Nb5 S2 (space group No. 139) by HISS => density of electronic states g(E) within roughly 0.4 eV on either side of the Fermi level 0.479 states/eV per atom
Ca1 Co2 P2 (space group No. 129), (100) surface plane, 3.8 Å film by PBEsol+SOC => work function Φ 3.7 eV